DFT results

ZnTlAlSiAs₄ in I-4 by HSE06 hybrid DFT => calculated band gap 1.4 eV